Simulation summary

Q: What does SevenNet-0 (machine-learned potential) give for ordered Cd$_{0.25}$Zn$_{0.75}$S$_{0.5}$Te$_{0.5}$ (Cmm2, orthorhombic)?
A: The ΔH$_f$ is -0.57 eV/atom.